Computed values

Crystal & Symmetry & System & Theory & Remark & Result \\
\hline
monoclinic HfO$_{2}$ & No. 14 & defect pair of the oxygen vacancy and a nitrogen-for-oxygen substitution, charge +3, on the O site with 3 Hf at 2.04 to 2.14 Å, atom: Hf with 5 O at 2.06 to 2.16 Å and 1 N at 2.15 Å, 2.2 Å from the defect & r²SCAN & - & Bader charge of Hf (ground state) 2.56 e; change in the Bader charge of Hf (from the perfect crystal) -0.09 e \\
clean TiN(100) & - & reaction WF6 → WF5* + F* at a full inhibitor layer of aniline (bound by aniline → C6H6N* + ½ H2; 4.5 per nm²), less one molecule per cell,, 1.78 nm² supercell, gas pressure 10 Pa & transition-state theory on optB88-vdW//r2SCAN+rVV10 & not checked against measurements; from a constrained structure, not a true saddle; the rate leaves out the wait in a deeper state, so may be far too fast; the top may be a constrained point on the way into the layer; with estimated vibrations & log10 of the reverse rate constant in s⁻¹ (400 °C) -7.5; log10 of the reaction probability per collision (400 °C) -0.5 \\
β-Si$_{3}$N$_{4}$(0001) substrate with reactive-site densities of 6.0 NH$_{2}$/nm² and 6.0 NH/nm² & - & reaction N-Hf(NMe2)3* + NH3 → N-Hf(NH2)(NMe2)2* + HNMe2 (co-reactant's ligand exchange; following N-H* + Hf(NMe2)4 → N-Hf(NMe2)3* + HNMe2; the grafted Hf is bonded to one NH and one NH2 of the surface), cell cross-section 1.50 nm² parallel to the surface & transition-state theory on HSE06-D3(BJ)//r2SCAN+rVV10 & r2SCAN+rVV10 missed its lab check on barriers & log10 of the rate of crossing the barrier in s⁻¹ (from the gas at 1 Torr, per free site, 100 °C) 0.1; log10 of the rate of crossing the barrier in s⁻¹ (from the gas at 1 Torr, per free site, 200 °C) 0.5; log10 of the rate of crossing the barrier in s⁻¹ (from the gas at 1 Torr, per free site, 300 °C) 0.8; log10 of the rate of crossing the barrier in s⁻¹ (from the gas at 1 Torr, per free site, 400 °C) 1.1; log10 of the rate constant of crossing the barrier in s⁻¹ (from the adsorbed state, 100 °C) 2.3; log10 of the rate constant of crossing the barrier in s⁻¹ (from the adsorbed state, 200 °C) 4.5 \\
wurtzite AlN with Ca on 25% of the cation sites and Hf on 25% of the cation sites & - & stress-free, one quasi-random Al24Ca12Hf12N48 cell & HSE06 on r2SCAN+rVV10 geometries & this method missed its lab check & calculated band gap (counting any defect levels) 2.70 eV \\
Co substituting for Ru at the Σ3 (112)[1-10] symmetric tilt grain boundary in CsCl-type RuAl & - & areal solute density 1.15 atoms/nm² & GGA-PBEsol & not checked against measurements & segregation energy from the same sort of site in bulk RuAl (negative if bound) (most stable site) 0.01 eV \\
PO(OH)$_{2}$⁺ + OH + 2e⁻ channel in electron ionization of gas-phase H$_{3}$PO$_{4}$ & - & parent molecule: phosphoric acid & r2SCAN-D4//ωB97X-D3(BJ) & not checked against measurements & thermochemical threshold energy at 0 K 13.06 eV \\
gaseous OsBr2 & - & name: osmium dibromide & binary-encounter-Bethe (BEB) theory on Hartree-Fock orbitals with an ωB97M-V threshold & not checked against measurements; Hartree-Fock's electronic state may differ from DFT's & total electron-impact ionization cross section at 10 eV 0.0510 Å²; total electron-impact ionization cross section at 12 eV 0.412 Å²; total electron-impact ionization cross section at 15 eV 2.41 Å²; total electron-impact ionization cross section at 20 eV 5.62 Å²; total electron-impact ionization cross section at 30 eV 9.46 Å²; total electron-impact ionization cross section at 50 eV 12.1 Å² \\
Si0.5Ge0.5(100)-(2×1), with one Cl on each dimer atom & - & etch step Cl2(g) → Cl (held as an anion, near the surface but with no covalent bond to it) + Cl (on the site's own Si and its neighbour Ge), with the surface's Si-Ge parted (the first reaction of Cl2 near the Si-Ge back bond of (*Ge)(*GeCl)(*Si)SiCl), 1.22 nm² cell & r2SCAN+rVV10 & not checked against measurements; one random arrangement of the alloy & adsorption energy before reaction (negative if bound) -0.21 eV; reaction energy (from the separated reactants to the product) -0.30 eV \\
amorphous AlOF & - & ligand transfer F* + Hacac → acac* + HF, which hands acac to a top Al atom (originally bonded to 4 F and 2 O), simulation cell with a 1.39 nm² cross-section parallel to the surface & r2SCAN+rVV10 & not checked against measurements; includes a rearrangement after desorption; one site of one small amorphous model; other bonds change too; the product has a lower form; the starting site has a lower form & desorption energy of the gaseous product -0.33 eV \\
the gas-phase dissociation BCl2(AsH3) → BCl(AsH3) + Cl & - & - & PBE0-D3(BJ)//ωB97X-D3(BJ) & not checked against measurements; a ligand is only loosely held, with no true bond & bond dissociation energy at 0 K 4.24 eV \\
4H-SiC & - & iridium-for-silicon substitution, at the h site of Si, total magnetic moment 2 μ_B for q = -1 and 3 μ_B for q = -2 & r²SCAN & such energies were too low in their lab check & vertical photoionization energy (electron release from charge -2) 0.42 eV; vertical emission energy if radiative (hole capture at charge -2) 2.18 eV \\
wurtzite GaN alloyed with In at 8.33% of the cation sites & - & film orientation (0001), 0% biaxial strain, single quasi-random Ga$_{44}$In$_{4}$N$_{48}$ supercell, mono-domain & GGA-PBEsol & the same calculation in r2SCAN+rVV10 missed its lab check & piezoelectric constant d33,f of a clamped film (along its normal) 2.19 pm/V \\
surface step W(C$_{6}$H$_{6}$)(ads) → W(ads) + C$_{6}$H$_{6}$(ads) on tetragonal-phase WSi$_{2}$(112) with Si termination & - & - & harmonic transition-state theory on RPBE//rev-vdW-DF2 & only an estimate, as no saddle converged & log10 of the forward rate constant in s⁻¹ (200 °C) -5.4; log10 of the forward rate constant in s⁻¹ (300 °C) -2.2; log10 of the forward rate constant in s⁻¹ (400 °C) 0.1; log10 of the backward rate constant in s⁻¹ (300 °C, per site at unit coverages) 13.1 \\
CH$_{3}$CH adspecies on the Si-terminated (011) surface of PtSi (cell axes b < a < c) & - & - & rev-vdW-DF2 & - & shortest bond from adsorbate C to surface Si 1.82 Å; shortest bond from adsorbate C to surface Pt 2.41 Å; C-H bond length within the adsorbate 1.10 Å; C-C bond length within the adsorbate 1.50 Å \\
amorphous SiO$_{2}$ surface at a coverage of 4.1 OH per nm² & - & N atom (in C3H8HfN; bonded to 2 C and Hf) of the adsorbed product of the step O-H* + (O)2Hf(NEtMe)2* → (O)3Hf(NEtMe)* + HNEtMe (earlier: Hf(NEtMe)4 binds at O-H and loses NEtMe as HNEtMe, then the grafted group loses NEtMe as HNEtMe to another O-H), adsorbate coverage of 0.69 per nm² & HSE06 ΔSCF on r2SCAN+rVV10 geometries & its lab check passed, but had no case like this; one small patch, and a learned potential made the glass; the surface is metastable, as it has a lower form; the product may have lower forms & core-level N 1s binding energy (from the vacuum level of the adsorbate-free surface, calibrated to one measured line) 403.73 eV \\
cubic Cu & No. 225 & Au_Cu at the unstable stacking fault along the 1/6[11-2] slip path on (111) & r²SCAN & - & Bader charge of Au (on the site nearest the fault plane) -0.58 e; distance from Au to its nearest atom (on the site nearest the fault plane) 2.55 Å; Bader charge of Au (far from the fault) -0.58 e; distance from Au to its nearest atom (far from the fault) 2.588 Å; relaxation volume (far from the fault) 7.0 Å³ \\
wurtzite AlN with Sc on 8.33% of the cation sites & - & (0001) film at -2% biaxial strain, one quasi-random Al44Sc4N48 cell, single domain & r²SCAN & not checked against measurements & piezoelectric constant d33,f of a clamped film (along its normal) 3.27 pm/V \\
loss of H from the side group of cyclo[C(CH(CH$_{2}$)(CH$_{3}$))CHCC(CH$_{3}$)(O)CHCH]* to the surface, giving cyclo[C(CH(CH$_{2}$)$_{2}$)CHCC(CH$_{3}$)(O)CHCH]* + H*, on Ru(10-15) & - & - & r2SCAN+rVV10//rev-vdW-DF2 & the same calculation in rev-vdW-DF2 missed its lab check & activation barrier from the adsorbed reactant 0.77 eV \\
aqueous cleavage of the Si-O bond of SiF-O at a corner of the cube Si8O12, whose other corners bear H (a cluster model of SiO2) by water & - & in neat water with 3 additional explicit waters, associative route & r2SCAN-D4/SMD//B3LYP-D4 & this method missed its lab check; the change with temperature is unreliable & log10 of the Eyring rate per bond in s⁻¹ (80 °C, in pure water) 3.2; log10 of the Eyring rate per bond in s⁻¹ (160 °C, in pure water) 3.4 \\
amorphous phase of In-Ga-Zn-O with 3:2:1 cation stoichiometry & - & O atom (bonded to 3 In and 1 Ga; 3.71 Å from the defect) at interstitial H (charge -1; as a hydroxyl; nearest metals Zn at 2.6 Å, Ga at 2.6 Å, In at 2.8 Å, Ga at 2.9 Å and Zn at 3.3 Å) & LAK on r2SCAN geometries & such values missed their lab check; a learned potential made the glass; metals trap two of the electrons, and in HSE06 such forms are almost never as stable as charge +1; includes a lasting rearrangement of the glass & quadrupole coupling C_Q of ¹⁷O -1.38 MHz \\
HF-assisted hydrolysis of the Si–Si bond in the silicon cluster model SiH(SiH$_{3}$)$_{2}$-SiH$_{3}$ in aqueous solution & - & 3 more waters included explicitly, 1 mol dm⁻³ etchant, proceeds directly with no adduct & r2SCAN-D4/SMD//B3LYP-D4 & this method missed its lab check & Gibbs energy barrier at 25 °C (largest rise from the reactants or any minimum reached first) 147.7 kJ/mol; log10 of the Eyring rate per bond in s⁻¹ (25 °C, 1 mol/L of etchant) -13.1 \\
bare Mo(110) slab & - & reaction Hf(NO3)4 → HfN4O12* (scission of its N-O bond), 1.12 nm² supercell, gas pressure 10 Pa & transition-state theory on optB88-vdW//r2SCAN+rVV10 & r2SCAN+rVV10 missed its lab check on sticking probabilities; a lower, reacted state exists; an upper limit; no saddle was found; other bonds change too & log10 of the net rate per site in s⁻¹, ignoring competing reactions (150 °C) 4.1; log10 of the net rate per site in s⁻¹, ignoring competing reactions (250 °C) 4.0; log10 of the net rate per site in s⁻¹, ignoring competing reactions (350 °C) 4.0; log10 of the net rate per site in s⁻¹, ignoring competing reactions (450 °C) 4.0 \\
CCHCHCHCCH$_{2}$CH$_{2}$CO* dissociation to CCHCHCHCCHCH$_{2}$CO* + H* at the (111) surface of rhodium & - & - & harmonic transition-state theory on RPBE//rev-vdW-DF2 & - & log10 of the forward rate constant in s⁻¹ (200 °C) 5.3; log10 of the forward rate constant in s⁻¹ (300 °C) 6.7; log10 of the forward rate constant in s⁻¹ (400 °C) 7.7; log10 of the backward rate constant in s⁻¹ (300 °C, per site at unit coverages) 6.4 \\
gas-phase dissociation RuMeF2 → RuF2 + CH3 & - & - & PBE0-D3(BJ)//ωB97X-D3(BJ) & not checked against measurements & bond dissociation energy at 0 K 2.01 eV \\